First-principles data

Within RPBE//rev-vdW-DF2, the surface reaction CCHC(C)CH(C)O_ads → CCHC(C)CHC_ads + O_ads on single-crystal Ru(10-11) (remark: not checked against measurements) is found to have a reaction energy relative to isolated adsorbed species, without coadsorbate interactions of -1.71 eV. Within r²SCAN+rVV10//rev-vdW-DF2, the surface reaction CH<sub>2</sub>CH_ads → CH<sub>2</sub>C_ads + H_ads on single-crystal Mo(110) (remark: not checked against measurements) is found to have a reaction energy relative to isolated adsorbed species, without coadsorbate interactions of -0.28 eV.